Relaxed structures from a DFT study of Cr on Al's site in Al4Sb3As (P-43m)

They can include metastable forms and reference structures, such as a clean host or a free molecule. Learned potentials proposed many of the starting structures, and made any amorphous part.

A periodic cell (Al47As12CrSb36, atomic moments summing to 2.8 μB), relaxed in r2SCAN+rVV10:
96
Lattice="6.0351 12.0703 6.0351 6.0351 6.0351 -12.0703 -6.0351 12.0703 -6.0351" pbc="T T T"
Sb 3.013 12.071 -15.085
Sb -0.005 15.106 -15.099
Sb 3.024 24.138 -15.079
Al 4.585 13.515 -13.517
Al 1.446 16.695 -13.546
Al 4.586 25.588 -13.515
As -0.002 12.075 -12.067
As 6.037 12.069 -12.065
Sb 3.007 15.102 -12.087
As 0.001 18.105 -12.064
As 6.038 24.145 -12.063
Sb 3.031 21.135 -12.046
Al 4.624 10.582 -10.625
Al 1.452 13.514 -10.622
Al 7.487 13.511 -10.615
Al -1.449 16.653 -10.618
Al 4.58 16.658 -10.625
Al 1.453 19.555 -10.619
Al 7.47 19.557 -10.631
Al 4.595 22.706 -10.602
Al 7.482 25.597 -10.617
Sb 6.136 9.027 -9.065
Sb -0.002 9.055 -9.051
Sb 3.037 12.046 -9.063
Sb 6.022 15.079 -9.06
Sb 9.016 18.087 -9.085
Sb -3.029 12.067 -9.04
Sb -0.013 15.075 -9.039
Sb 3.017 18.103 -9.048
Sb 0.002 21.117 -9.046
Sb 6.039 21.125 -9.043
Sb 3.019 24.149 -9.04
Al 4.617 7.474 -7.508
Al 1.451 10.617 -7.482
Al 7.496 10.628 -7.463
Al 4.587 13.506 -7.483
Al 1.451 16.645 -7.483
Al 7.466 16.649 -7.487
Al 10.576 19.526 -7.523
Al 4.587 19.553 -7.478
Al 1.449 22.692 -7.477
Al 7.486 22.694 -7.47
Al 4.592 25.604 -7.481
Al -1.473 13.513 -7.449
As 11.96 18.018 -6.131
Sb 3.013 3.019 -6.03
As -0.003 6.038 -6.029
Sb 3.029 9.036 -6.047
Sb -3.034 9.072 -6.034
As 0.006 12.07 -6.031
As 6.023 12.057 -6.026
Sb 3.022 15.079 -6.032
Sb 9.01 15.053 -6.046
As 0.013 18.1 -6.043
As 6.033 18.102 -6.032
Sb 3.022 21.127 -6.031
Sb 9.055 21.112 -6.036
Sb -3.018 15.074 -5.927
Cr -4.676 13.394 -4.69
Al 1.447 7.476 -4.581
Al 4.583 10.608 -4.583
Al -1.476 10.659 -4.587
Al 1.45 13.519 -4.579
Al 7.464 13.5 -4.577
Al 10.575 16.622 -4.618
Al -1.419 16.673 -4.568
Al 4.588 16.656 -4.583
Al 1.458 19.541 -4.598
Al 7.481 19.551 -4.584
Al 4.585 22.701 -4.579
Sb -0.013 21.091 -3.052
Sb 3.007 6.011 -2.994
Sb -0.018 9.066 -3.025
Sb 3.021 12.067 -3.015
Sb -3.011 12.181 -3.011
Sb 0.025 15.1 -3.001
Sb 6.035 15.089 -3.012
Sb 3.028 18.113 -3.011
Sb 9.055 18.1 -3.023
Al 1.444 10.621 -1.452
Al 1.409 22.663 -1.482
Al 1.445 4.548 -1.405
Al 4.587 7.473 -1.445
Al -1.417 13.542 -1.416
Al 4.589 13.519 -1.444
Al 1.466 16.671 -1.433
Al 7.482 16.663 -1.444
Al 4.585 19.568 -1.435
Sb 3.009 9.043 -0.009
As 0.003 12.064 0.005
As 6.034 12.067 0.003
Sb 3.024 15.089 0.01
Al 4.579 10.614 1.436
Al 7.48 13.516 1.453
Al 4.593 16.659 1.459
Sb 6.03 15.078 3.029

A periodic cell (Al23As6CrSb18, charge +1, net moment 2 μB), relaxed in HSE06:
48
Lattice="-6.0351 -6.0351 6.0351 -6.0351 6.0351 6.0351 -6.0351 0 -12.0703" pbc="T T T"
Sb -9.054 -0.015 -9.03
Al -7.473 1.435 -7.486
Sb -9.043 -3.017 -5.987
As -12.069 0.018 -6.031
As -6.032 0.012 -6.03
Sb -9.037 3.018 -6.041
Cr -10.688 -4.677 -4.676
Al -13.492 -1.457 -4.608
Al -7.461 -1.427 -4.552
Al -10.614 1.46 -4.582
Al -4.596 1.472 -4.579
Sb -12.008 -3.034 -3.033
Sb -15.065 -0.018 -3.016
Sb -9.043 0.019 -3.014
Sb -3.034 0.001 -3.029
Sb -12.076 3.019 -3.006
Al -10.645 4.604 -1.45
Al -10.574 -1.434 -1.431
Al -4.585 -1.442 -1.442
Al -13.515 1.433 -1.439
Al -7.474 1.467 -1.442
Sb -9.04 -3.019 0.016
As -12.054 0.003 -0.003
As -6.034 0.004 -0.001
Sb -9.051 3.042 -0.014
Al -13.515 -1.431 1.427
Al -10.605 1.459 1.441
Al -7.489 4.598 1.447
Al -7.469 -1.442 1.457
Al -4.584 1.439 1.455
Sb -12.08 -2.99 3.021
Sb -6.027 -3.025 3.02
Sb -9.046 0.005 3.014
Sb -15.085 0.053 3.02
Sb -12.049 3.019 3.019
Sb -6.048 3.011 3
Al -7.518 -4.566 4.559
Al -4.614 -1.457 4.612
Al -10.611 -1.441 4.587
Al -13.481 1.48 4.618
Al -7.487 1.458 4.584
Al -4.569 4.554 4.559
Sb -9.056 -3.017 6.044
As -12.062 -0.006 6.044
Sb -9.067 3.005 6.033
As -6.11 5.964 5.965
Al -10.613 1.437 7.492
Al -7.521 4.55 7.506

A periodic cell (Al23As6CrSb18, net moment 3 μB), relaxed in HSE06:
48
Lattice="-6.0351 -6.0351 6.0351 -6.0351 6.0351 6.0351 -6.0351 0 -12.0703" pbc="T T T"
Sb -9.053 -0.022 -9.036
Al -7.466 1.465 -7.513
Al -10.615 -1.474 -7.433
As -12.065 0.007 -6.022
As -6.032 0.028 -6.049
Sb -9.044 3.029 -6.048
Sb -9.024 -3.005 -5.931
Cr -10.699 -4.711 -4.713
Al -13.482 -1.471 -4.574
Al -7.444 -1.41 -4.566
Al -10.61 1.463 -4.58
Al -4.596 1.48 -4.601
Sb -3.055 0 -3.053
Sb -11.965 -3.028 -3.03
Sb -6.017 -3.007 -3.013
Sb -15.068 -0.022 -2.993
Sb -9.033 0.024 -3.01
Sb -12.081 3.026 -3.013
Al -10.627 4.63 -1.482
Al -10.585 -1.432 -1.437
Al -4.578 -1.449 -1.445
Al -13.522 1.46 -1.418
Al -7.474 1.474 -1.445
Sb -9.027 -3 0.017
As -12.053 0.01 0.003
As -6.032 0.001 -0.005
Sb -9.063 3.045 -0.024
Al -13.535 -1.41 1.443
Al -4.579 1.43 1.448
Al -10.606 1.465 1.448
Al -7.495 4.586 1.444
Al -7.458 -1.448 1.47
Sb -12.078 -2.985 3.013
Sb -6.022 -3.03 3.044
Sb -9.044 0.002 3.019
Sb -15.065 0.105 3.03
Sb -6.047 2.992 2.987
Al -7.532 -4.602 4.55
Al -10.609 -1.447 4.595
Al -7.481 1.449 4.591
Al -13.476 1.475 4.624
Al -4.614 4.552 4.561
As -6.168 5.932 5.939
Sb -9.043 -3.021 6.046
Sb -9.087 2.978 6.036
As -12.06 -0.008 6.054
Al -10.616 1.423 7.512
Al -7.535 4.538 7.473

A periodic cell (Al23As6CrSb18, charge -1, net moment 4 μB), relaxed in HSE06:
48
Lattice="-6.0351 -6.0351 6.0351 -6.0351 6.0351 6.0351 -6.0351 0 -12.0703" pbc="T T T"
Sb -9.047 -0.004 -9.042
Al -7.496 1.504 -7.483
Al -10.567 -1.484 -7.436
As -6.037 0.03 -6.055
Sb -8.997 -3.045 -5.981
As -12.056 -0.02 -6.016
Sb -9.07 3.045 -6.02
Cr -10.703 -4.69 -4.678
Al -7.463 -1.434 -4.608
Al -10.613 1.458 -4.58
Al -4.591 1.468 -4.613
Al -13.484 -1.478 -4.526
Sb -3.047 -0.003 -3.057
Sb -12.024 -3.031 -2.971
Sb -6.03 -3.001 -3.012
Sb -15.074 -0.002 -2.994
Sb -9.046 -0.007 -3.018
Sb -12.058 3.042 -3.036
Al -4.575 -1.456 -1.451
Al -7.485 1.46 -1.463
Al -10.603 4.646 -1.49
Al -10.632 -1.438 -1.433
Al -13.499 1.492 -1.447
Sb -9.032 -2.994 0.008
As -12.061 0.026 0.012
As -6.034 -0.002 -0.012
Sb -9.068 3.031 -0.024
Al -4.573 1.427 1.436
Al -7.492 4.569 1.443
Al -13.538 -1.4 1.469
Al -7.464 -1.448 1.468
Al -10.616 1.468 1.457
Sb -12.069 -3.002 3.006
Sb -6.021 -3.015 3.045
Sb -9.046 0.005 3.024
Sb -15.054 0.104 3.029
Sb -6.038 2.98 2.988
Al -7.522 -4.606 4.551
Al -10.608 -1.458 4.596
Al -7.469 1.436 4.605
Al -13.484 1.461 4.62
Al -4.62 4.566 4.558
As -6.15 5.939 5.918
Sb -9.032 -3.018 6.049
Sb -9.078 2.982 6.043
As -12.057 -0.011 6.058
Al -10.621 1.43 7.517
Al -7.515 4.569 7.457

A periodic cell (Al23As6CrSb18, charge -2, net moment 5 μB), relaxed in HSE06:
48
Lattice="-6.0351 -6.0351 6.0351 -6.0351 6.0351 6.0351 -6.0351 0 -12.0703" pbc="T T T"
Sb -9.021 0.023 -9.077
Al -10.543 -1.439 -7.466
Al -7.456 1.532 -7.521
As -6.022 0.036 -6.071
Sb -9.055 -2.991 -5.982
As -12.058 -0.006 -6.028
Sb -9.053 3.033 -6.024
Cr -10.708 -4.692 -4.677
Al -7.475 -1.421 -4.639
Al -10.614 1.467 -4.583
Al -4.578 1.457 -4.624
Al -13.489 -1.445 -4.514
Sb -3.035 0 -3.054
Sb -12.005 -2.99 -3.016
Sb -6.064 -3.002 -3.011
Sb -15.086 0.019 -2.98
Sb -9.049 -0.005 -3.017
Sb -12.061 3.032 -3.022
Al -4.578 -1.466 -1.463
Al -7.486 1.452 -1.457
Al -10.576 4.609 -1.47
Al -10.666 -1.417 -1.432
Al -13.538 1.529 -1.409
Sb -9.04 -2.993 -0.015
As -12.091 0.034 0.036
As -6.029 -0.01 -0.014
Sb -9.068 2.993 0.013
Al -4.559 1.435 1.415
Al -7.473 -1.458 1.46
Al -13.544 -1.421 1.505
Al -10.637 1.455 1.483
Al -7.487 4.557 1.45
Sb -12.05 -3.029 3.011
Sb -15.076 0.037 3.041
Sb -9.048 -0.004 3.031
Sb -6.021 2.972 2.984
Sb -6.022 -3.001 3.05
Al -7.487 -4.626 4.571
Al -10.608 -1.468 4.603
Al -13.517 1.413 4.598
Al -7.471 1.444 4.6
Al -4.615 4.565 4.574
As -6.129 5.931 5.93
Sb -9.011 -3.01 6.042
Sb -9.084 2.978 6.045
As -12.057 -0.016 6.065
Al -7.489 4.567 7.444
Al -10.633 1.432 7.523

A periodic cell (Al23As6CrSb18, charge +3), relaxed in HSE06:
48
Lattice="-6.0351 -6.0351 6.0351 -6.0351 6.0351 6.0351 -6.0351 0 -12.0703" pbc="T T T"
Sb -9.063 -0.017 -9.033
Al -7.477 1.405 -7.483
Al -10.605 4.575 -7.482
As -12.067 0.035 -6.031
As -6.044 -0.018 -6.037
Sb -9.02 3.013 -6.049
As -12.072 6.002 -6.007
Sb -9.142 -3.11 -5.934
Cr -10.673 -4.659 -4.653
Al -13.472 -1.426 -4.609
Al -7.461 -1.415 -4.551
Al -4.627 1.44 -4.564
Al -10.623 1.476 -4.583
Sb -11.94 -3.114 -3.089
Sb -15.081 -0.023 -3.019
Sb -9.043 0.032 -3.023
Sb -3.033 0.001 -2.996
Sb -12.094 3.014 -3
Al -10.653 4.614 -1.47
Al -10.567 -1.408 -1.425
Al -4.605 -1.433 -1.441
Al -13.506 1.409 -1.444
Al -7.477 1.47 -1.441
Sb -9.051 -3.082 0.007
As -12.048 -0.008 -0.013
As -6.037 0.015 -0.009
Sb -9.034 3.067 -0.032
Al -13.504 -1.41 1.43
Al -7.454 -1.408 1.448
Al -10.585 1.476 1.402
Al -7.494 4.621 1.443
Al -1.494 -1.48 1.469
Al -4.607 1.442 1.465
Sb -12.078 -2.991 3.03
Sb -6.025 -3.042 3.013
Sb -9.049 0.007 2.998
Sb -15.144 0.105 2.952
Sb -12.058 2.985 2.992
Sb -6.053 3.028 3.014
Al -7.472 -4.594 4.601
Al -10.608 -1.417 4.594
Al -4.636 -1.419 4.608
Al -13.455 1.448 4.614
Al -7.493 1.476 4.582
Sb -9.047 -3.037 6.049
As -12.056 -0.007 6.047
Sb -9.074 3.01 6.022
Al -10.599 1.444 7.48

A periodic cell (Al23As6CrSb18, charge -3), relaxed in HSE06 with forces of up to 0.16 eV/Å left:
48
Lattice="-6.0351 -6.0351 6.0351 -6.0351 6.0351 6.0351 -6.0351 0 -12.0703" pbc="T T T"
Al -7.483 -1.442 -10.602
Sb -9.028 0.026 -9.018
Al -7.434 1.557 -7.512
Al -10.63 4.583 -7.461
Al -10.556 -1.463 -7.427
As -6.028 0.039 -6.058
As -12.054 0.016 -6.002
Sb -9.018 3.057 -6.015
Sb -9.126 -3.087 -5.92
Cr -10.72 -4.719 -4.703
Al -7.483 -1.456 -4.655
Al -10.591 1.486 -4.564
Al -4.577 1.471 -4.622
Al -13.47 -1.476 -4.511
Sb -11.945 -3.095 -3.105
Sb -6.058 -2.985 -2.999
Sb -15.053 0.003 -2.963
Sb -9.031 -0.02 -3.015
Sb -3.026 0.026 -3.034
Sb -12.046 3.053 -2.989
Al -10.673 -1.453 -1.469
Al -4.567 -1.453 -1.458
Al -7.477 1.44 -1.451
Al -10.55 4.662 -1.472
Al -13.524 1.543 -1.385
Sb -9.036 -2.979 -0.017
As -12.057 0.044 0.019
As -6.008 -0.005 0.005
As -0.079 -0.034 -0.049
Sb -9.046 3.029 0.004
Al -13.53 -1.37 1.511
Al -7.476 -1.442 1.458
Al -4.557 1.443 1.457
Al -10.629 1.481 1.478
Al -7.476 4.579 1.478
Sb -12.059 -3 3.022
Sb -6.016 -2.996 3.042
Sb -9.036 0.016 3.031
Sb -15.13 0.146 2.966
Sb -6.015 2.998 3.023
Al -7.481 -4.566 4.597
Al -10.598 -1.442 4.609
Al -13.513 1.419 4.601
Al -7.46 1.455 4.622
Sb -9.032 -3.002 6.057
As -12.048 -0.019 6.081
Sb -9.061 3 6.07
Al -10.607 1.422 7.536

A periodic cell (Al23As6CrSb18, charge +2, net moment 1 μB), relaxed in HSE06 with forces of up to 0.19 eV/Å left:
48
Lattice="-6.0351 -6.0351 6.0351 -6.0351 6.0351 6.0351 -6.0351 0 -12.0703" pbc="T T T"
Sb -9.053 -0.011 -9.036
Al -7.487 1.433 -7.479
Sb -9.078 -3.042 -5.978
As -6.028 0.01 -6.04
Sb -9.03 3.025 -6.038
Cr -10.704 -4.677 -4.663
Al -13.48 -1.42 -4.602
Al -10.619 1.476 -4.588
Al -4.611 1.472 -4.57
Al -7.444 -1.398 -4.548
Sb -12 -3.041 -3.02
Sb -15.076 -0.012 -3.01
Sb -9.051 0.033 -3.018
Sb -3.036 0.008 -3.019
Sb -12.081 3.019 -3.005
Al -10.646 4.609 -1.457
Al -10.583 -1.396 -1.417
Al -4.59 -1.436 -1.446
Al -13.498 1.436 -1.43
Al -7.475 1.473 -1.438
Sb -9.046 -3.031 0.014
As -12.061 0.009 0.015
As -6.034 0.012 -0.01
Sb -9.05 3.055 -0.016
Al -13.516 -1.424 1.439
Al -10.592 1.47 1.438
Al -7.494 4.604 1.446
Al -7.459 -1.411 1.456
Al -4.598 1.439 1.453
Sb -12.08 -2.988 3.036
Sb -6.027 -3.023 3.025
Sb -9.047 0.01 3.016
Sb -15.093 0.072 3.021
Sb -12.051 3.015 3.007
Sb -6.049 3.022 2.998
Al -7.502 -4.584 4.573
Al -10.613 -1.425 4.6
Al -4.621 -1.417 4.622
Al -13.467 1.48 4.621
Al -7.49 1.473 4.583
Al -4.567 4.552 4.566
As -12.066 -0.004 6.049
As -6.038 0.045 6.038
Sb -9.08 3.006 6.031
As -6.094 5.961 5.986
Sb -9.039 -3.019 6.055
Al -10.618 1.439 7.489
Al -7.53 4.548 7.5

A periodic cell (Al23As6CrSb18, charge +3, net moment 2 μB), relaxed in HSE06 with forces of up to 0.15 eV/Å left:
48
Lattice="-6.0351 -6.0351 6.0351 -6.0351 6.0351 6.0351 -6.0351 0 -12.0703" pbc="T T T"
Sb -9.056 -0.016 -9.039
Al -7.476 1.434 -7.49
Sb -9.083 -3.044 -5.975
As -6.038 0.003 -6.04
Sb -9.032 3.011 -6.044
Cr -10.704 -4.689 -4.669
Al -13.479 -1.425 -4.609
Al -10.624 1.459 -4.595
Al -4.612 1.468 -4.582
Al -7.435 -1.402 -4.542
Sb -11.987 -3.046 -3.028
Sb -15.066 -0.018 -3.006
Sb -9.049 0.022 -3.022
Sb -3.039 0.004 -3.03
Sb -12.079 3.002 -3.007
Al -10.65 4.625 -1.457
Al -10.577 -1.397 -1.415
Al -4.583 -1.43 -1.444
Al -13.499 1.437 -1.419
Al -7.464 1.458 -1.443
Sb -9.039 -3.039 0.017
As -12.055 0.002 0.008
As -6.029 0 -0.012
Sb -9.05 3.03 -0.024
Al -13.516 -1.407 1.432
Al -4.6 1.429 1.446
Al -10.598 1.461 1.439
Al -7.487 4.615 1.439
Al -1.491 -1.476 1.462
Al -7.452 -1.41 1.454
Sb -12.086 -3.002 3.023
Sb -6.024 -3.041 3.019
Sb -9.049 -0.004 3.012
Sb -15.091 0.071 3.025
Sb -12.041 3.004 3.016
Sb -6.051 3.002 2.993
Al -7.497 -4.592 4.571
Al -10.615 -1.425 4.598
Al -4.623 -1.42 4.615
Al -13.463 1.476 4.623
Al -7.485 1.456 4.581
Al -4.581 4.565 4.559
Sb -9.045 -3.038 6.048
As -12.062 -0.01 6.043
As -6.037 0.029 6.033
Sb -9.075 2.984 6.028
As -6.103 5.952 5.974
Al -10.62 1.424 7.485

A periodic cell (Al23As6CrSb18, charge -3, net moment 4 μB), relaxed in HSE06:
48
Lattice="-6.0351 -6.0351 6.0351 -6.0351 6.0351 6.0351 -6.0351 0 -12.0703" pbc="T T T"
Sb -9.023 0.023 -9.07
Al -10.552 -1.447 -7.473
Al -7.463 1.546 -7.515
As -6.033 0.036 -6.069
Sb -9.049 -2.996 -5.992
As -12.055 -0.011 -6.029
Sb -9.057 3.037 -6.022
Cr -10.704 -4.697 -4.681
Al -7.471 -1.429 -4.631
Al -10.614 1.473 -4.585
Al -4.598 1.46 -4.627
Al -13.494 -1.455 -4.524
Sb -3.046 0.001 -3.067
Sb -12.008 -2.997 -3.018
Sb -6.054 -2.997 -3.004
Sb -15.077 0.012 -2.976
Sb -9.051 -0.001 -3.018
Sb -12.053 3.035 -3.029
Sb -6.023 3.007 -3.014
Al -4.565 -1.456 -1.455
Al -7.49 1.44 -1.454
Al -10.576 4.603 -1.46
Al -10.661 -1.423 -1.429
Al -13.524 1.538 -1.413
Sb -9.04 -2.995 -0.009
As -12.084 0.039 0.036
As -6.028 -0.021 -0.015
Sb -9.056 3.003 0.01
Al -4.56 1.423 1.415
Al -13.541 -1.424 1.508
Al -7.475 -1.446 1.461
Al -10.631 1.464 1.476
Al -7.481 4.573 1.455
Sb -6.026 -3.002 3.043
Sb -15.074 0.035 3.05
Sb -9.048 0 3.03
Sb -6.025 2.97 2.985
Al -7.499 -4.628 4.561
Al -10.611 -1.451 4.599
Al -13.511 1.409 4.601
Al -7.465 1.43 4.604
Al -4.622 4.567 4.571
As -6.137 5.942 5.927
Sb -9.024 -3.008 6.038
Sb -9.079 2.971 6.044
As -12.048 -0.018 6.066
Al -7.494 4.569 7.443
Al -10.626 1.419 7.531

A periodic cell (Al23As6CrSb18, charge +1, net moment 2 μB), relaxed in DD-RSH-CAM:
48
Lattice="-6.0351 -6.0351 6.0351 -6.0351 6.0351 6.0351 -6.0351 0 -12.0703" pbc="T T T"
Sb -9.053 -0.005 -9.021
Al -7.473 1.477 -7.492
Sb -8.971 -2.959 -6.015
As -12.078 0.014 -6.014
As -6.031 0.042 -6.041
Sb -9.056 3.027 -6.035
Cr -10.645 -4.728 -4.726
Al -13.492 -1.455 -4.57
Al -10.613 1.458 -4.579
Al -4.59 1.481 -4.597
Al -7.439 -1.391 -4.55
Sb -11.997 -3.077 -3.074
Sb -3.052 -0.002 -3.052
Sb -15.075 -0.009 -2.996
Sb -9.053 0.012 -3.004
Sb -12.074 3.026 -3.016
Al -10.619 -1.457 -1.458
Al -4.583 -1.433 -1.438
Al -13.503 1.438 -1.437
Al -7.479 1.465 -1.445
Al -10.655 4.616 -1.448
Sb -9.04 -2.995 0.008
As -12.049 0.002 -0.005
As -6.036 0.004 -0.003
Sb -9.052 3.045 -0.011
Al -13.504 -1.436 1.423
Al -4.581 1.432 1.444
Al -10.613 1.458 1.442
Al -1.512 -1.49 1.468
Al -7.471 -1.433 1.461
Al -7.481 4.596 1.451
Sb -12.071 -2.998 3.023
Sb -6.033 -3.021 3.027
Sb -9.05 0.012 3.02
Sb -12.047 3.025 3.024
Sb -6.041 2.994 2.994
Sb -15.006 0.012 3.077
Al -7.536 -4.577 4.546
Al -10.609 -1.44 4.595
Al -4.621 -1.449 4.622
Al -13.465 1.486 4.645
Al -7.481 1.455 4.591
Al -4.597 4.562 4.565
As -6.193 5.922 5.929
Sb -9.046 -3.02 6.05
Sb -9.088 2.983 6.033
As -12.053 -0.009 6.058
Al -10.621 1.429 7.514

A periodic cell (Al23As6CrSb18, net moment 3 μB), relaxed in DD-RSH-CAM:
48
Lattice="-6.0351 -6.0351 6.0351 -6.0351 6.0351 6.0351 -6.0351 0 -12.0703" pbc="T T T"
Sb -9.05 -0.021 -9.032
Al -7.473 1.48 -7.508
Al -10.615 -1.472 -7.43
As -12.07 0.003 -6.019
As -6.037 0.039 -6.05
Sb -9.058 3.029 -6.044
Sb -8.99 -2.996 -5.948
Cr -10.698 -4.71 -4.72
Al -13.482 -1.471 -4.561
Al -7.437 -1.401 -4.563
Al -10.613 1.458 -4.58
Al -4.599 1.484 -4.604
Sb -3.062 0 -3.057
Sb -11.976 -3.03 -3.019
Sb -6.014 -3.003 -3.012
Sb -15.073 -0.018 -2.993
Sb -9.036 0.022 -3.007
Sb -12.079 3.026 -3.021
Al -10.643 4.63 -1.476
Al -10.595 -1.435 -1.439
Al -4.579 -1.447 -1.442
Al -13.513 1.46 -1.428
Al -7.473 1.471 -1.446
Sb -9.03 -2.994 0.017
As -12.048 0.016 0
As -6.032 0.002 -0.004
Sb -9.06 3.05 -0.027
Al -13.525 -1.417 1.427
Al -4.575 1.428 1.447
Al -10.607 1.469 1.447
Al -7.494 4.588 1.446
Al -7.456 -1.446 1.47
Sb -12.079 -2.983 3.014
Sb -6.025 -3.028 3.047
Sb -9.044 0.005 3.017
Sb -6.048 2.987 2.982
Sb -15.032 0.078 3.052
Al -7.538 -4.605 4.546
Al -10.606 -1.447 4.596
Al -7.479 1.447 4.592
Al -13.465 1.485 4.636
Al -4.62 4.549 4.555
As -6.185 5.915 5.926
Sb -9.039 -3.019 6.047
Sb -9.092 2.971 6.033
As -12.058 -0.01 6.055
Al -10.62 1.424 7.515
Al -7.543 4.531 7.471

A periodic cell (Al23As6CrSb18, charge -1, net moment 4 μB), relaxed in DD-RSH-CAM with forces of up to 0.13 eV/Å left:
48
Lattice="-6.0351 -6.0351 6.0351 -6.0351 6.0351 6.0351 -6.0351 0 -12.0703" pbc="T T T"
Sb -9.045 0.004 -9.05
Al -7.499 1.504 -7.478
Al -10.566 -1.471 -7.447
As -6.033 0.029 -6.058
Sb -8.989 -3.016 -6.002
As -12.056 -0.019 -6.017
Sb -9.069 3.047 -6.016
Cr -10.703 -4.695 -4.678
Al -7.457 -1.427 -4.607
Al -10.613 1.457 -4.581
Al -4.59 1.467 -4.616
Al -13.494 -1.466 -4.529
Sb -3.05 -0.008 -3.061
Sb -12.043 -3.005 -2.96
Sb -6.031 -3.002 -3.01
Sb -15.078 0.003 -2.99
Sb -9.044 -0.005 -3.018
Sb -12.053 3.044 -3.036
Al -4.578 -1.454 -1.451
Al -7.484 1.459 -1.461
Al -10.593 4.635 -1.479
Al -10.629 -1.43 -1.425
Al -13.495 1.496 -1.448
Sb -9.029 -2.994 0.008
As -12.066 0.026 0.016
As -6.034 -0.002 -0.011
Sb -9.067 3.02 -0.015
Al -4.574 1.428 1.432
Al -7.492 4.568 1.44
Al -13.529 -1.408 1.479
Al -7.465 -1.446 1.468
Al -10.618 1.464 1.46
Sb -12.061 -3.009 3.009
Sb -6.022 -3.011 3.044
Sb -9.046 0.005 3.026
Sb -6.043 2.976 2.984
Sb -15.038 0.079 3.051
Al -7.53 -4.604 4.542
Al -10.608 -1.457 4.596
Al -7.469 1.434 4.605
Al -13.479 1.456 4.624
Al -4.62 4.556 4.551
As -6.17 5.923 5.9
Sb -9.033 -3.016 6.048
Sb -9.082 2.979 6.038
As -12.053 -0.013 6.061
Al -10.623 1.431 7.518
Al -7.522 4.56 7.457

A periodic cell (Al23As6CrSb18, charge -2, net moment 5 μB), relaxed in DD-RSH-CAM:
48
Lattice="-6.0351 -6.0351 6.0351 -6.0351 6.0351 6.0351 -6.0351 0 -12.0703" pbc="T T T"
Sb -9.019 0.025 -9.078
Al -10.542 -1.435 -7.467
Al -7.457 1.535 -7.518
As -6.019 0.039 -6.073
Sb -9.046 -2.981 -5.985
As -12.058 -0.007 -6.028
Sb -9.054 3.034 -6.022
Cr -10.715 -4.699 -4.683
Al -7.469 -1.415 -4.64
Al -10.615 1.465 -4.583
Al -4.577 1.458 -4.627
Al -13.491 -1.442 -4.513
Sb -3.038 -0.001 -3.058
Sb -12.007 -2.98 -3.007
Sb -6.065 -3.001 -3.01
Sb -15.086 0.021 -2.977
Sb -9.049 -0.006 -3.017
Sb -12.059 3.033 -3.024
Al -4.579 -1.465 -1.462
Al -7.486 1.451 -1.457
Al -10.574 4.606 -1.465
Al -10.666 -1.411 -1.425
Al -13.535 1.532 -1.409
Sb -9.038 -2.991 -0.016
As -12.093 0.037 0.04
As -6.03 -0.01 -0.015
Sb -9.068 2.99 0.016
Al -4.559 1.434 1.411
Al -7.487 4.557 1.449
Al -7.473 -1.457 1.46
Al -13.54 -1.424 1.507
Al -10.639 1.455 1.485
Sb -12.047 -3.031 3.012
Sb -9.048 -0.004 3.032
Sb -6.023 2.968 2.98
Sb -6.022 -2.999 3.052
Sb -15.067 0.031 3.051
Al -7.492 -4.628 4.565
Al -10.607 -1.467 4.603
Al -13.511 1.412 4.603
Al -7.47 1.443 4.601
Al -4.618 4.558 4.568
As -6.143 5.916 5.916
Sb -9.01 -3.009 6.042
Sb -9.089 2.975 6.043
As -12.054 -0.016 6.067
Al -7.495 4.561 7.442
Al -10.635 1.432 7.526

A periodic cell (Al23As6CrSb18, charge +3), relaxed in DD-RSH-CAM with forces of up to 0.12 eV/Å left:
48
Lattice="-6.0351 -6.0351 6.0351 -6.0351 6.0351 6.0351 -6.0351 0 -12.0703" pbc="T T T"
Sb -9.036 -0.021 -9.032
Al -7.456 1.421 -7.482
Al -10.667 -1.435 -7.436
As -12.074 0.036 -6.029
As -6.011 -0.002 -6.044
Sb -9.02 3.006 -6.032
Sb -9.051 -2.999 -5.927
Cr -10.757 -4.612 -4.751
Al -13.465 -1.433 -4.602
Al -10.62 1.467 -4.572
Al -4.622 1.471 -4.582
Al -7.418 -1.387 -4.544
Sb -11.941 -3.011 -3.041
Sb -15.081 -0.014 -2.999
Sb -9.03 0.021 -3.002
Sb -3.051 -0.008 -3.037
Sb -12.08 3.013 -2.983
Al -10.603 4.651 -1.497
Al -10.567 -1.393 -1.389
Al -4.59 -1.435 -1.441
Al -13.502 1.41 -1.418
Al -7.463 1.467 -1.423
Sb -9.031 -3.063 0.01
As -12.051 -0.004 0.024
As -6.038 -0.016 -0.012
Sb -9.038 3.054 -0.031
Al -7.452 -1.425 1.45
Al -4.61 1.41 1.448
Al -10.595 1.484 1.414
Al -7.488 4.615 1.442
Al -13.535 -1.384 1.476
Sb -15.151 0.146 2.931
Sb -6.019 -3.052 3.023
Sb -12.082 -3 3.036
Sb -9.044 -0.006 3.004
Sb -12.049 2.993 3.017
Sb -6.056 2.985 2.988
Al -7.491 -4.616 4.577
Al -10.615 -1.417 4.603
Al -13.485 1.431 4.591
Al -7.494 1.467 4.586
Al -4.581 4.544 4.564
Sb -9.047 -3.056 6.05
As -12.075 -0.014 6.034
Sb -9.097 2.977 6.026
As -6.103 5.919 5.992
Al -10.625 1.417 7.476
Al -7.541 4.524 7.493
